compound	space group	case	theory	remark	result
amorphous indium zinc oxide with an atomic In:Zn ratio of 2:1	-	O atom (bonded to 3 In and 1 Zn; to 2 In and 2 Zn without the defect; 1.94 Å from the defect) at an O vacancy (charge +2; the missing O was bonded to 3 In and 1 Zn; nearest metals In at 2.0 Å, Zn at 2.4 Å, In at 2.5 Å, In at 2.6 Å and Zn at 3.2 Å)	DFT (r2SCAN)	such values missed their lab check; a learned potential made the glass	electric quadrupole coupling constant C_Q of the O-17 nucleus 2.87 MHz; asymmetry ηQ of the quadrupole coupling tensor 0.23
cubic boron arsenide	-	antimony at the boron position, net spin 0 μB at charge +2 and 1 μB at charge +1	DFT (r2SCAN)	such values missed their lab check	Franck–Condon energy EFC in final charge state +2, from the ground-state geometry of initial charge state +1 0.08 eV; electron–phonon coupling strength (Huang–Rhys factor) in charge state +2, from the geometry of charge state +1 2.3; accepting-mode phonon energy ħΩ for charge state +2, along the +2/+1 configuration coordinate 34 meV; Franck–Condon energy EFC in final charge state +1, from the ground-state geometry of initial charge state +2 0.07 eV; electron–phonon coupling strength (Huang–Rhys factor) in charge state +1, from the geometry of charge state +2 2.3; accepting-mode phonon energy ħΩ for charge state +1, along the +2/+1 configuration coordinate 32 meV
otherwise H-covered Si(110)	-	reaction BH3(g) → BH2* + H* (dissociative adsorption) at two bonded surface atoms (bare Si and bare Si), 1.25 nm² cell	HSE06-D3(BJ)//r2SCAN+rVV10 with a CCSD(T) cluster correction	r2SCAN+rVV10 missed its lab check on barriers; a higher saddle may lie on the way; the saddle covers only a later part of the step; the saddle covers only part of the step	activation energy of the reverse reaction 0.40 eV
interstitial O just below the surface of Mo/Si-terminated tetragonal MoSi2(110)	-	the most weakly bound atom of an adsorbed layer of 5.6 O atoms/nm² (3 per cell), with the others left on the surface, most stable site up to 2.15 Å deep	r2SCAN+rVV10 on rescaled rev-vdW-DF2 geometries	the same calculation in rev-vdW-DF2 missed its lab check on pure metals; metastable, as a structure with another adatom moved lies lower	energy relative to adsorbed O 1.83 eV
the aqueous cleavage of the Si-Si bond of SiF-Si at a corner of a ten-atom cage cut from silicon and capped with H, as on a (111) face (a cluster model of silicon) by HF with H3O⁺	-	3 further explicit waters, etchant at 1 mol/L, its parts already together, associative path	LC-ωPBE-D3(BJ)/SMD//B3LYP-D4	this method missed its lab check; the change with temperature is unreliable	per-bond log10 TST rate (rate in s⁻¹) for 1 M preassociated etchant at T = 80 °C -10.0
thermal ALD of Rh on Rh(111) using sequential pulses of Rh(Me-amd)(CO)2, CH3CH2I and H2	-	doses: 10 Pa for 2 s then 100 Pa for 10 s then 100 Pa for 10 s, with 5 s purges, Me-amd: N,N'-dimethylacetamidinate	a mean-field microkinetic model on optB88-vdW//rev-vdW-DF2 (worse than guessing on published processes)	this model missed its lab check; the model has no sink for the precursor's carbon, so any that stays limits growth; no growth of Rh; that may be false, as this functional puts deposition too far uphill	net growth per cycle of rhodium at a deposition temperature of 200 °C 0.0098 atoms/nm²
orthorhombic hafnia	Pca21, no. 29	complex formed by carbon at the oxygen position and hydrogen at an interstitial site, charge +3, at a 3-fold site of O, C1 symmetry, local vibrational mode: the 2nd highest of 5, a bend or wag of H across its bond to C	DFT (r2SCAN)	-	harmonic vibrational wavenumber 1366 1/cm; harmonic LVM frequency ω after D-for-H substitution at the defect 1004 1/cm; harmonic LVM frequency (defect carbon as ¹³C instead of ¹²C) 1364 1/cm
Si vacancy with added 3 H near the interface of HfO2/SiO2 on Si0.75Ge0.25(001) strained to Si	-	3.1 Å into the Si0.75Ge0.25 from interface 1, the upper (001) face of Si0.75Ge0.25 against SiO2	DFT (r2SCAN)	one site in one model; a nearby site is lower; a lower state of another sort isn't counted; not checked against measurements	binding energy of 3 H relative to free atoms (positive = bound), in charge state -1 before and after 9.09 eV
Si cluster model Si(SiH3)3-H undergoing Si-H oxidation by H2O2 in water	-	no further explicit waters, etchant at 1 mol/L, one-step oxidation	ωB97M-V/C-PCM//B3LYP-D4	this method missed its lab check; a closed shell was kept, though an open one is lower; B3LYP-D4 and ωB97M-V disagree, so the saddle may be misplaced; probably too high, as this functional overestimates saddles with a long O-O bond	Gibbs free energy barrier at 25 °C (largest rise from the reactants or any preceding minimum) 189.7 kJ/mol; lg(k/s⁻¹) per bond from Eyring theory at 25 °C and c(etchant) = 1 mol/L -20.4
the reaction Si2H6* → 2 SiH3* on Si-terminated Mo3Si(110) precovered with 3.0 CO per nm²	-	1.35 nm² cell	optB88-vdW//rev-vdW-DF2	not checked against measurements; an adsorbate has partly split	ΔE_rxn (species adsorbed separately) -0.52 eV
the reaction (CH3)2NNH2* → CH3N(CH2)NH2* + H* on Mo(110) precovered with 10.7 F per nm²	-	1.12 nm² cell	r2SCAN+rVV10//rev-vdW-DF2	the same calculation in rev-vdW-DF2 missed its lab check on clean surfaces' barriers; the layer has a lower arrangement that the search missed; the barrier may be too high, as the path starts above the reactants' lowest state; the layer rearranges into a higher form than its reference, and a lower one may exist; any barrier to entering the layer is left out	transition-state energy referenced to the vapor-phase reactant -1.35 eV
Ru(0001) with no preadsorbed species	-	band of the rock of CH2 bonded to C and three Ru (2 modes per cell) at the reacting site after the step ZnEt* → Zn* + Et* (earlier: ZnEt2 dissociates at its bond to Et), 1.0 nm² cell	r2SCAN+rVV10	such values missed their lab check in r2SCAN+rVV10; the product may have lower forms	intensity-weighted band center in the harmonic approximation 615 1/cm; ω_harm (D in place of H) 462 1/cm
tetragonal ZrO2 in P42/nmc with Sr at 3.12% of the cation sites, compensating O vacancies at 1.56% and non-compensating O vacancies at 1.56% of the O sites	-	stress-free, one quasi-random Zr31SrO62 cell	r2SCAN+rVV10	-	volume per cation site 33.75 Å^3
α-cristobalite SiO2(101) with 4.9 single silanols per nm²	-	band of the O-H stretch of OH bonded to Hf and Si (one mode per cell) at the reacting site before the step O-Hf(OMe)3* + H2S → O-Hf(OMe)2(SH)* + MeOH (earlier: Hf(OMe)4 monomer binds at O-H and loses OMe as MeOH), 1.6 nm² cell	rev-vdW-DF2	such values missed their lab check in r2SCAN+rVV10	ω_harm 3567 1/cm
clean (010)-oriented NiSi surface (Pnma convention, b shorter than a and c)	-	surface Si atom (bonded to 4 Ni and Si, and to N of the adsorbate; level with the adsorbate-free surface's top heavy atom; one of 3 alike) beside intact adsorbed W(NtBu)2(NMe2)2, coverage 0.44 per nm²	r2SCAN+rVV10	the thin slab distorts; the surface is metastable, as it has a lower form; partly dissociated, with a bond stretched by over 18%	d_min(Si–Ni) 2.25 Å; longest Si-Ni bond distance 2.38 Å; length of the Si–Si bond 2.45 Å; silicon–nitrogen bond distance to the adsorbate 1.87 Å
the aqueous equilibrium [VO(H2O)5]²⁺ + C2H4O7P2⁴⁻ ⇌ [VO(C2H5O7P2)(OH)(H2O)2]²⁻ + 2 H2O	-	ligand, in any protonation state: 1-hydroxyethane-1,1-diphosphonate	ωB97M-V/C-PCM//B3LYP-D4 with no outer waters	the same calculation in ωB97M-V/SMD missed its lab check	log10 of the stability constant at 25 °C 64.3